DFT results

Te-doped diamond (Fd-3m) with [Te] = 2.8×10²¹ cm⁻³ (1.56 at.% on C sites) (neutral dopants in a periodic supercell, lattice constants fixed at the undoped r2SCAN values, 3m site symmetry, without SOC) was studied in LAK on r²SCAN geometries (remark: not checked against measurements; another form is close in energy, and other methods may prefer it), where its computed mean energy of the Te p level in the gap above the valence band edge equals 3.90 eV, its computed lowest energy of the Te-derived p level in the gap, relative to the valence band maximum equals 3.45 eV, its computed upper bound of the Te p-derived gap state, referenced to the valence band edge equals 4.11 eV, its occupancy of the Te p level in the band gap equals 100 % and its projected weight on Te of the Te p-orbital gap state equals 37 %.